When TiTaB2 in P21/m is calculated with r²SCAN, the enthalpy of formation is -0.91 eV per atom. When Na3SnBi2 in Fmmm is calculated with r2SCAN+rVV10, the volume per atom is 27.4 A^3/atom. When Ti4MoN4 in I4/m (spin-orbit: if heavy) is calculated with r²SCAN, the ρ_ph(300 K) along the best-conducting direction (r2SCAN, SOC-corrected where applicable) is 25.05 μΩ cm, the resistivity along the most resistive direction divided by that along the least resistive (r²SCAN, any spin-orbit correction included) is 2.73, the phonon contribution to the electrical resistivity at 77 K (Ziman formula) is 2.49 μΩ cm, the d ln ρ_e-ph/dT at room temperature (r2SCAN, SOC-corrected where applicable) is 0.443 % per K, the τ_Drude (300 K, r2SCAN, SOC-corrected where applicable) is 11.5 fs and the r²SCAN intraband plasma frequency with spin-orbit coupling correction, if any is 3.66 eV. When AgTaI6 in R-3 (element: Ag) is calculated with r2SCAN+rVV10, harmonic, the RMS displacement of Ag along one axis at 298 K (r2SCAN+rVV10) is 0.215 Å. When CsCoMn2O6 in C2/m (temperature: 300) is calculated with r2SCAN+U, the 4-phonon to total scattering rate ratio τ_4ph⁻¹/τ_tot⁻¹ for heat-carrying modes (phonon BTE, r2SCAN+U, 300 K) is 6.8 % and the phonon mean free path at 50% cumulative lattice thermal conductivity at room temperature (BTE, r2SCAN+U) is 40.1 nm. When a (102) slab of chalcopyrite InGaAs2 is calculated with r2SCAN+rVV10, the surface energy σ is 0.76 J m-2. When AgCuCo2O4 in R-3m is calculated with r2SCAN+U with the gap of HSE06, with independent particles, the k_film(248 nm) is 1.72 and the film n at 248 nm is 2.81. We ran r2SCANh on ScGa7N8 in Cm and found that its theoretical band gap including spin-orbit coupling is 3.32 eV, its density ρ is 5.74 g/cm³ and its energy relative to the most stable decomposition products is 73 meV atom⁻¹. We ran AMSET without the carriers' screening of phonons (r2SCAN's bands fitted to HSE06's, with spin-orbit coupling) on Ba2AuP in Fm-3m (temperature: 600, bands: hse06, carriers: electrons, doping: 19) and found that its n-type Seebeck coefficient S (10¹⁹ cm⁻³, 600 K, AMSET) is -352 μV/K, its (S²σ)_max (n-type, T = 600 K, AMSET) is 50.1 μW/(cm K²), its AMSET power factor at 600 K and optimal electron doping along the most favourable axis is 50.1 μW/(cm K²), its n-type power factor anisotropy at 600 K (AMSET, best-axis peak over worst-axis value at the same doping) is 1.0 and its maximum figure of merit zT under electron doping at 600 K using an assumed lattice thermal conductivity is 1.41. We ran r²SCAN on BaOsIrB2 in I-4m2 and found that its bulk modulus B_0 is 101 GPa. When ZrSe2S in P21/m (carriers: electrons) is calculated with HSE06, the smallest principal electron effective mass (HSE06) is 0.10 m0, the largest principal electron effective mass (HSE06) is 3.64 m0, the assured conduction-band density of states effective mass at the HSE06 level is 0.93 m0, the HSE06 Fermi surface complexity factor for electrons is 5.6, the assured N_v*K* for electrons (HSE06) is 5.6 and the minimum same-k energy spacing from the lowest conduction band to the next near the conduction band minimum in HSE06 is 0.15 eV. When a (110) slab of Si5As2 in Cmcm is calculated with r²SCAN (remark: may be polar), the surface energy σ is 0.86 J m-2. We ran r²SCAN on Hf3NH3 in R3m and found that its density ρ is 12.49 g/cm³, its energy relative to the most stable decomposition products is 9 meV atom⁻¹, its E_coh is 5.35 eV per atom and its electronic DOS g(E_F) is 0.23 per eV per atom. We ran r²SCAN on Nb4MoGaAl2 in I4/mcm (spin-orbit: if heavy) and found that its ω_log (r2SCAN, with any SOC correction) is 15.9 meV, its London magnetic penetration depth of the defect-free crystal (r2SCAN plus any SOC correction) is 92 nm, its ξ_0 (clean limit, r2SCAN + any SOC correction) is 24 nm, its relative spread of the superconducting gap over the Fermi surface (r2SCAN, with any SOC correction) is 54 % and its electron–phonon coupling constant times mean square phonon energy (r2SCAN, including any spin–orbit correction) is 318 meV². When PbBi4Ta2O11Te in Ima2 is calculated with Meep, on r2SCAN with the gap of HSE06, the wire-grid polarizer extinction ratio at 248 nm is 43.8 dB and the WGP transmission T (λ = 248 nm) is 42 %. When W4Fe5B6 in P4/mbm is calculated with r²SCAN, the enthalpy of formation is -0.33 eV per atom.